Calculated properties

We ran LDA+SOC on hexagonal WHfTe4 [P-6m2] and found that its calculated band gap is 0.00 eV. We ran GGA-PBE on mixed-valence perovskite CsAuI3 (remark: without LO-TO splitting) and found that its maximum zone-center phonon frequency (no LO-TO splitting) is 187 1/cm. When orthorhombic FeCoNi2 [Pmm2] (+0.8% isotropic strain within the (010) plane) is calculated with GGA-PBEsol, the unit-cell edge length a is 3.501 Å, the b-axis length is 3.472 Å, the unit-cell parameter c is 10.51 Å, the density is 9.055 g/cm3, the mean nearest-neighbor separation is 2.455 Å and the shortest bond length from Co to its first coordination sphere is 2.447 Å. We ran GGA-PBEsol on tetragonal MgMnBi2 [P4/nmm] and found that its electronic density of states near the Fermi level (within about 0.2 eV) is 0.640 states/eV per atom and its maximum local spin moment is 3.389 μ_B. When monoclinic ordered Hf0.25Zr0.75N [C2/m] (+2.4% strain applied along the [010] axis) is calculated with r²SCAN, the electronic density of states near the Fermi level (within about 0.2 eV) is 0.310 states/eV per atom, the strain energy is 7.563 meV/atom and the stress along the uniaxial loading direction (positive for tension) is 8.480 GPa. We ran LDA on monoclinic Co2NiCu [Cm] and found that its net spin moment is 0.87 μB/atom. When an atomically thin sheet of ZrPtS2Se2 (uniaxial ε = +1.5% along the shortest lattice translation) is calculated with PET-OMAD-S (machine-learned potential), the strain energy is 1.682 meV/atom and the 2D uniaxial stress σ (positive in tension) is 0.997 N/m. We ran MACE-MPA-0 (machine-learned potential) on orthorhombic Bi2O5 [Cmmm] and found that its bulk modulus K is 77 GPa.